Crystal  Space group  Case  Functional  Remark  Result
Ge1 O8 Si2 Sn1  Cmmm  (001) in-plane biaxial strain of +1.6%  MACE-MPA-0 (machine-learned potential)  -  strain energy 5.592 meV/atom; direction-averaged in-plane stress σip (positive for tension) 5.630 GPa
Bi2 Dy4 Fe1  I-42d  -  PBE  4f levels left out  computed Eg sampled on the k-grid (possibly larger than the full-zone gap, set to 0 when less than 0.1 eV) 0.00 eV
Co1 F11 Na1 Zr2  C2/m  +2% strain along [010], no Poisson relaxation  PBEsol  -  avg. NN distance rNN 2.039 Å; shortest center-to-vertex distance in the F coordination polyhedron 1.944 Å; longest F–neighbour distance in the first coordination sphere 2.517 Å
Ge2 Pb3 Sn1  P3m1  -  MACE-MPA-0 (machine-learned potential)  doubtful: it relaxed to a cell whose proportions differ from the given one's by over 8%; without LO-TO splitting  maximum zone-center phonon frequency (no LO-TO splitting) 201 cm^-1
In1 Sb1 Se1 Te2  -  nanosheet, +3% in-plane biaxial strain  HSE06@PBE  -  computed minimum direct energy gap 1.366 eV
Ta3NbC4  Pm-3m  -  PBEsol  -  V/N 11.0 Å^3/atom
YAg2AlH8  I-4  -  LDA  -  mh* (harmonic average over directions) 0.786 m_e
FeCoPtNi  Pmmm  -  EAM (force field)  -  bulk elastic modulus 186 GPa